[DFT-PBEsol] rhombohedral Ca2MgN6C6O6 in R-3: hole mass (harmonic mean over directions) = 2.462 m_e, shear modulus (Hill average) = 37.30 GPa, Young's modulus (Hill average) = 95.38 GPa, elastic constant C11 = 211.0 GPa, elastic constant C12 = 51.80 GPa
[rVV10] rhombohedral Ag2TeCl6 in R-3 (remark: without LO-TO splitting): highest zone-center phonon = 256 cm-1
[rev-vdW-DF2] BaPd2Au in R-3m (remark: doubtful: it includes the strain energy of another functional's geometry): formation energy = -0.49 eV/atom
[DFT (LDA)] tetragonal Hf2Mo2C3 in I4/mmm: density of states within about 0.2 eV of the Fermi level = 0.514 states/eV per atom
[DFT (r2SCAN)] trigonal Ir2CoAl3 in P-3m1: resistivity times mean free path, ρλ (along c) = 21.41 10⁻¹⁶ Ω m²
[PET-OMat-S (machine-learned potential)] trigonal CaScAu2Pb2 in P-3m1: shear modulus (Hill average) = 15.62 GPa, Young's modulus (Hill average) = 42.20 GPa, elastic constant C11 = 98.45 GPa, elastic constant C12 = 47.36 GPa, elastic constant C13 = 34.77 GPa, elastic constant C33 = 43.11 GPa
[DFT (r2SCAN)] Zr5Zn in P-62m, +1.5% shear strain between [1-100] and [11-20]: lowest optical phonon at the zone centre (negative if imaginary) = 70.28 cm⁻¹
[DFT-PBEsol] Sc2RuMg in P4/mmm, at 1.5 GPa: lowest optical phonon at the zone centre (negative if imaginary) = 138.5 cm⁻¹
[HISS] cubic MgAuIn in F-43m: computed band gap = 0.00 eV
[HSE06+BSE] trigonal InAl5N6 in P31m: refractive index at 589 nm with excitons = 2.296
[AM05] orthorhombic ordered NbW0.5Mo4.5 in Immm (remark: doubtful: it includes the strain energy of another functional's geometry): energy of mixing from NbMo3 and WMo3 in the Immm structure = -3.724 meV/atom
[DD-r2SCANH] RaCaSe2 in R-3m: computed smallest direct gap = 3.987 eV
[hybrid DFT (HSE06)] monoclinic Ag2ZnGeSeTe3 in Cm: formation energy = -0.29 eV/atom
[SCAN+rVV10] triclinic KCdSbBr3Cl3 in P1 (remark: doubtful): hole mass (harmonic mean over directions) = 2.286 m_e
[HISS] orthorhombic Ga3PAs2 in Imm2: computed band gap = 2.21 eV
[GFN1-xTB (tight binding)] trigonal ordered AlP0.5As0.5 in P3m1 (remark: without LO-TO splitting): highest zone-center phonon = 431 cm-1